According to r²SCAN, Au6 Zn5 (Immm, orthorhombic) has a free-carrier plasma energy without interband screening of 7.85 eV, a minimum Drude plasma frequency over polarization directions of 7.23 eV, a localized surface plasmon resonance quality factor −ε_1/ε_2 at 633 nm of 2.3, a solar-weighted absorptance of an optically thick sample of 17 %, a daylight transmittance of a 10 nm film of 34 % and a spectral extent of optical hyperbolicity of 0.00 eV.
According to r²SCAN, Pd6 Sb1 Te2 (I4mm, tetragonal) has a free-carrier plasma energy without interband screening of 4.05 eV, a minimum Drude plasma frequency over polarization directions of 1.58 eV, a lowest plasmon energy ħω_pl of 14.49 eV, a localized surface plasmon resonance quality factor −ε_1/ε_2 at 633 nm of 0.49, a solar-weighted absorptance of an optically thick sample of 38 % and a daylight transmittance of a 10 nm film of 33 %.